formula & method & remark & n-type barrier height [eV] & p-type barrier height [eV] \\
\hline
TiCu$_{2}$Al contact to gallium arsenide (110) & r2SCAN with HSE06 band edges & this method failed its lab check & 0.35 & 0.87 \\